Simulation summary

NiTaO4 in No. 119 by AM05 => density of states N(E) averaged over approximately EF ± 0.4 eV 0.278 states/eV per atom
ZrSn3Se8 in No. 10 by DFT-LDA => density of states N(E) averaged over approximately EF ± 0.4 eV 0.317 states/eV per atom
HfPtGa2 in Cmcm by SCAN => density of states N(E) averaged over approximately EF ± 0.4 eV 0.339 states/eV per atom
Nb2VCuAu in No. 107 by MGGAC => density of states N(E) averaged over approximately EF ± 0.4 eV 0.665 states/eV per atom
La2Rh4ZnIn5 in No. 65 by r2SCAN meta-GGA (remark: doubtful) => density of states N(E) averaged over approximately EF ± 0.4 eV 0.622 states/eV per atom
Ba2SrCu3O6 in C2/m by r²SCAN+D3(BJ)-ATM => density of states N(E) averaged over approximately EF ± 0.4 eV 0.195 states/eV per atom, energy relative to the composition-weighted average of SrCuO2 and BaCuO2 in their P4/mmm forms 12.21 meV/atom
La2Cr4Si3GeC2 in I4mm by MN15-L => density of states N(E) averaged over approximately EF ± 0.4 eV 0.491 states/eV per atom, degree of spin polarisation around EF 54.65 %, largest local magnetic moment (spin contribution) 2.582 μB
Ta5W3N8 in No. 12 by optB88-vdW => density of states N(E) averaged over approximately EF ± 0.4 eV 0.366 states/eV per atom
Ti2AlAg in No. 123 by GGA-PBEsol => density of states N(E) averaged over approximately EF ± 0.4 eV 1.125 states/eV per atom, largest normal-mode wavenumber at the simulation cell's Brillouin-zone center 319.2 1/cm, energy relative to the composition-weighted average of TiAl and TiAg in their P4/mmm forms -9.684 meV/atom
Ti2GeSi in Amm2 by SCAN => density of states N(E) averaged over approximately EF ± 0.4 eV 0.490 states/eV per atom
In2Al5N4As3 in No. 8, fixed In2Ga5N4As3 cell by GGA-PBEsol => density of states N(E) averaged over approximately EF ± 0.4 eV 0.109 states/eV per atom
Ba2CrNbS5O in No. 107 by GGA-PBEsol (remark: not the ground state) => density of states N(E) averaged over approximately EF ± 0.4 eV 0.308 states/eV per atom, degree of spin polarisation around EF 34.03 %, largest normal-mode wavenumber at the simulation cell's Brillouin-zone center 608.0 1/cm, largest local magnetic moment (spin contribution) 2.358 μB
Ca2TaO3 in C2/m by HSEsol (remark: doubtful: a missing or small moment may come from starting with too little spin, or none) => density of states N(E) averaged over approximately EF ± 0.4 eV 0.170 states/eV per atom
Nb6Mo2WPt3 in No. 71 by AM05 (remark: doubtful: the cells may differ in a second way, such as a distortion that only some of them made, so their differences needn't come from the stated change) => density of states N(E) averaged over approximately EF ± 0.4 eV 1.022 states/eV per atom
Ta2NbRu6Pt3 in No. 12, 8 GPa by r²SCAN+rVV10+SOC => density of states N(E) averaged over approximately EF ± 0.4 eV 0.657 states/eV per atom
Mo3GaC2 in No. 194 by r²SCAN+SOC => density of states N(E) averaged over approximately EF ± 0.4 eV 0.651 states/eV per atom